Computed values

r2SCAN+rVV10 run on NaInGe2Cl6 in C2/c finished: number of electrons in occupied 5s states per In atom = 2.0, occupied In 5s band centre relative to the VBM = -1.84 eV, number of electrons in occupied 5p states per In atom = 0.7, number of electrons in occupied 4s states per Ge atom = 1.8, occupied Ge 4s band centre relative to the VBM = -5.55 eV, number of electrons in occupied 4p states per Ge atom = 1.7
r2SCAN run on TiW2 in Fmmm finished: number of electrons in occupied 3d states per Ti atom = 2.9, centroid of the occupied Ti 3d PDOS (EF = 0) = -1.31 eV, number of electrons in occupied 5d states per W atom = 5.0, centroid of the occupied W 5d PDOS (EF = 0) = -2.46 eV
r2SCAN run on YPt2Al3 in P6/mmm finished: number of electrons in occupied 4d states per Y atom = 2.0, centroid of the occupied Y 4d PDOS (EF = 0) = -2.84 eV, number of electrons in occupied 5d states per Pt atom = 9.0, centroid of the occupied Pt 5d PDOS (EF = 0) = -4.28 eV, number of electrons in occupied 3p states per Al atom = 2.3, centroid of the occupied Al 3p PDOS (EF = 0) = -3.90 eV
r2SCAN run on CsCaP3O9 in Pnma finished: number of electrons in occupied 5p states per Cs atom = 6.0, occupied Cs 5p band centre relative to the VBM = -5.46 eV, number of electrons in occupied 3p states per P atom = 1.1, occupied P 3p band centre relative to the VBM = -5.27 eV, number of electrons in occupied 2p states per O atom = 5.1, occupied O 2p band centre relative to the VBM = -2.54 eV